Simulation summary

Formula	Symmetry	Method	Remark	Formation enthalpy [eV per atom]
Na2TlInCl4	P2/m	LDA	doubtful: it includes the strain energy of another functional's geometry	-1.4